{"formula": "hexagonal Nb3S4 (10-10)/β-DyH2 (111) interface", "xc": "r2SCAN+rVV10", "work of separation [J/m²]": 1.70, "shortest distance across [Å]": 2.04, "contact potential [eV]": 2.16}
{"formula": "hexagonal Ba4Ta2O9 (0001)/tetragonal CuInS2 (101) interface", "xc": "r2SCAN+rVV10", "work of separation [J/m²]": 0.576, "shortest distance across [Å]": 1.89, "interface dipole [eV]": -2.29}
{"formula": "tetragonal Ba2HfS4 (001)/cubic GeTe (100) interface", "xc": "r2SCAN+rVV10", "work of separation [J/m²]": 0.513, "shortest distance across [Å]": 2.32, "interface dipole [eV]": -1.66}
{"formula": "cubic CdSe (110)/cubic BaSe (100) interface", "xc": "r2SCAN+rVV10", "work of separation [J/m²]": 0.402, "shortest distance across [Å]": 2.74, "interface dipole [eV]": 1.66}